DFT results

Formula	Symmetry	System	Theory	Total magnetization of the cell [μB]	max. atomic spin moment ms [μB]
M-yttrium tantalate	C2/c	Ge_{Ta} center, 1 in 4	r²SCAN	1	0.182
cubic strontium ferrate(IV)	-	Hf_{Sr} center, 1 in 7	HSE	30	3.853